r2SCAN predicts that CdBeSSe (P-4m2) has a hole mass (harmonic mean over directions) of 0.417 m_e.
r2SCAN gives Si2CN4 (Aea2) a lowest optical phonon at the zone centre (negative if imaginary) of 98.91 cm⁻¹, a mean electronic relative permittivity of 3.342 and a long-wavelength refractive index (mean over directions) of 1.828.
r2SCAN predicts that PtS (P42/mmc) (-1.5% uniaxial strain along [100], other dimensions held) has a lowest optical phonon at the zone centre (negative if imaginary) of 109.2 cm⁻¹.
rVV10 gives PdSiS3 (C2/m) (-2.25% [010] uniaxial strain, lateral dimensions fixed) a lowest optical phonon at the zone centre (negative if imaginary) of 54.69 cm⁻¹.
MACE-MPA-0 (machine-learned potential) predicts that Au2AgZn (R-3m) has a lowest optical phonon at the zone centre (negative if imaginary) of 39.49 cm⁻¹.
HSE06 predicts that SnGe (R-3m) (at 1 GPa) has a theoretical band gap of 0.0 eV.
HISS gives ZnGeAs2 (zinc germanium arsenide) (Pna21) a theoretical band gap of 1.5 eV. In experiments on ZnGeAs2 (chalcopyrite, I-42d), the band gap is 1.15 eV (300 K).
PET-OMat-S (machine-learned potential) predicts that GaSiO3 (P-31m) has an elastic constant C44 of 36.65 GPa, a Poisson's ratio (Hill average) of 0.283, a longitudinal speed of sound in a polycrystal of 7.468 km/s, a transverse speed of sound in a polycrystal of 4.109 km/s and an elastic Debye temperature of 599.1 K.
HSE06 predicts that Ag2GeS2Te (Cmc21) (strained +1.5% in shear between [010] and [001]) has a theoretical band gap of 1.4 eV.
SCAN predicts that 1T-vanadium diselenide (+1.6% biaxial (0001) strain at constant perpendicular cell length) has a density of states within about 0.2 eV of the Fermi level of 0.536 states/eV per atom, a mean Fermi velocity of 1.855 10⁵ m/s, a spin polarisation near the Fermi level of 84.59 % and a largest spin moment on one atom of 1.381 μB.
r2SCAN+D3(BJ) gives Cs2NaLiTeSe (I212121) a mean electronic relative permittivity of 3.966 and a long-wavelength refractive index (mean over directions) of 1.992.
HSE06 predicts that Ge4SnSSe4 (R3m) has an energy of formation of -0.2 eV/atom.